First-principles data

Task: estimate the r2SCAN+rVV10 result for rhombohedral Y₈PTe₃Se₃ (R-3m, rhombohedral).
Answer: field gradient Vzz (P) -0.28 ×10²¹ V/m², field gradient's asymmetry (P) 0.00, field gradient Vzz (Te) 3.92 ×10²¹ V/m², field gradient's asymmetry (Te) 0.71, field gradient Vzz (Se) 0.67 ×10²¹ V/m² and field gradient's asymmetry (Se) 0.75

Task: estimate the r2SCAN meta-GGA result for CuAu4Al2 (R-3m).
Answer: absorption of a small sphere in water (400 to 700 nm) 18 μm²/μm³ and absorption of a small sphere in water (700 to 1350 nm) 1.6 μm²/μm³

Q: What does r2SCAN meta-GGA give for tetragonal Cs₃MnH₅ (I4/mcm, tetragonal)?
A: The mean Bader basin volume (Cs) is 39.8 Å³, the mean Bader basin volume (Mn) is 18.2 Å³ and the mean Bader basin volume (H) is 16.1 Å³.

Task: estimate the r2SCAN meta-GGA result for tetragonal HfTi₂InB (P4/mmm, tetragonal).
Answer: unscreened plasma energy of free electrons 1.53 eV, lowest plasmon 16.31 eV, sunlight absorbed by an opaque piece 51 %, daylight through a 10 nm film 17 % and mean interband ε2 from 800 to 2500 nm 16

Q: What does r2SCAN meta-GGA give for tetragonal La₂TiPd₃Ge₄ (P-4m2, tetragonal)?
A: The plasma frequency is 3.22 eV, the rms Fermi velocity is 4.03 ×10⁵ m/s, the resistivity times mean free path is 22.8 ×10⁻¹⁶ Ω m², the lowest plasma frequency is 0.89 eV, the highest plasma frequency is 3.89 eV and the resistivity times mean free path along best axis is 15.9 ×10⁻¹⁶ Ω m².

Task: estimate the r2SCAN meta-GGA result for YSc2RhGa3Ge2 (Amm2).
Answer: states at the Fermi level per eV per atom of its element (Ge 4p) 0.065

Q: What does r2SCAN meta-GGA give for tetragonal Ti₂RuGa₂ (P4/mbm, tetragonal)?
A: The interband ε2 (3 eV) is 17 and the interband ε2 (5 eV) is 5.6.

Q: What does r2SCAN meta-GGA give for SrIn (I4/mmm)?
A: The formation energy is -0.56 eV/atom.

Q: What does r2SCAN meta-GGA give for tetragonal WFeIr₂ (I4/mmm, tetragonal)?
A: The magnetisation is 0.57 T and the spin polarisation at Fermi level is -18 %.

Task: estimate the r2SCAN+U shifted to the HSE06 gap result for monoclinic AgNiF₅ (C2/c, monoclinic).
Answer: refractive index at long wavelengths 2.30, electronic permittivity 5.28, refractive index at 589 nm 2.46, birefringence at long wavelengths 1.152, birefringence at 589 nm 1.508 and onset of direct absorption at 1 per μm 1.49 eV

Q: What does r2SCAN meta-GGA give for hexagonal Zr₃Ti₃NiAs₂ (P-62m, hexagonal)?
A: The mean Bader charge (Zr) is 1.12 e, the mean Bader charge (Ti) is 0.96 e, the mean Bader charge (Ni) is -2.31 e and the mean Bader charge (As) is -1.96 e.

Q: What does r2SCAN meta-GGA give for orthorhombic V₂W₅Cr (Pbam, orthorhombic)?
A: The nearest neighbours (W–Cr) is 2.62 Å and the nearest neighbours (V–W) is 2.66 Å.

Q: What does r2SCAN meta-GGA give for monoclinic Mg₂IrSn₂ (C2/m, monoclinic)?
A: The reflectance (450 nm) is 47 %, the reflectance (550 nm) is 46 %, the reflectance (633 nm) is 51 % and the reflectance (650 nm) is 52 %.

Q: What does r2SCAN+rVV10 give for NaSnBrCl2 (P21/m)?
A: The electrons per atom (filled shells, Sn 5s) is 1.9, the band centre from the valence band top (filled shells, Sn 5s) is -4.79 eV, the electrons per atom (filled shells, Sn 5p) is 1.4, the electrons per atom (filled shells, Br 4p) is 5.6, the band centre from the valence band top (filled shells, Br 4p) is -1.27 eV and the electrons per atom (filled shells, Cl 3p) is 5.5.

Q: What does r2SCAN meta-GGA give for monoclinic K₄As₂O₇ (C2/c, monoclinic)?
A: The electrons per atom (filled shells, O 2p) is 5.1 and the band centre from the valence band top (filled shells, O 2p) is -1.58 eV.

Task: estimate the r2SCAN shifted to the HSE06 gap result for Nb2Co2GaBi (I-42d).
Answer: refractive index at long wavelengths 4.64, electronic permittivity 21.6, refractive index at 589 nm 7.08, birefringence at long wavelengths 0.001, birefringence at 589 nm 0.342 and onset of direct absorption at 1 per μm 1.64 eV

Q: What does r2SCAN meta-GGA give for Zr2Co3Si4 (Cmce)?
A: The colour CIELAB (L*) is 73, the colour CIELAB (a*) is -1, the colour CIELAB (b*) is 2 and the colour CIELAB (C*) is 2.

Task: estimate the r2SCAN meta-GGA result for tetragonal Ca₅ZnGa₂ (I4/mcm, tetragonal).
Answer: resistivity times mean free path along worst axis 33.8 ×10⁻¹⁶ Ω m² and spin polarisation of current -6 %

Task: estimate the HSE06 hybrid DFT result for monoclinic Tl₂HfBr₄F₂ (C2/m, monoclinic).
Answer: calculated least direct gap 4.38 eV, calculated band gap with spin-orbit coupling 4.11 eV and calculated least direct gap with spin-orbit coupling 4.35 eV

Q: What does r2SCAN+rVV10 give for monoclinic AgSO₃F (C2/m, monoclinic)?
A: The field gradient Vzz (F) is 23.8 ×10²¹ V/m² and the field gradient's asymmetry (F) is 0.04.

Q: What does r2SCAN meta-GGA give for orthorhombic CuPdSnS₄ (Imma, orthorhombic)?
A: The mean Bader basin volume (Cu) is 14.3 Å³, the mean Bader basin volume (Pd) is 14.7 Å³, the mean Bader basin volume (Sn) is 14.4 Å³ and the mean Bader basin volume (S) is 22.6 Å³.

Q: What does r2SCAN+rVV10 shifted to the HSE06 gap give for RbNaSe3 (Cmc21)?
A: The calculated onset above band gap is 0.11 eV, the onset of direct absorption at 10 per μm is 2.27 eV, the direct absorption at 589 nm is 5.6 per μm and the efficiency of an ideal solar cell 0.5 μm thick by direct absorption is 23.1 %.

Task: estimate the r2SCAN+rVV10 result for tetragonal AgAu₂AlTe₄ (I-42m, tetragonal).
Answer: mean Bader basin volume (Ag) 24.2 Å³, mean Bader basin volume (Au) 28.3 Å³, mean Bader basin volume (Al) 9.1 Å³ and mean Bader basin volume (Te) 37.2 Å³

Q: What does r2SCAN meta-GGA give for monoclinic LaPdScSe₃ (P2₁/m, monoclinic)?
A: The elastic constant (C46) is -1.4 GPa.